Simulation summary

* Cl on O's site in amorphous InGaZnO4 of low density (5.24 g/cm³), at an O site originally bonded to Zn at 2.02 Å, Zn at 2.04 Å, In at 2.22 Å, In at 2.23 Å: HISS (remark: a learned potential made the glass; not checked against measurements; one site in one model) transition level below conduction band (+1/-1) -0.44 eV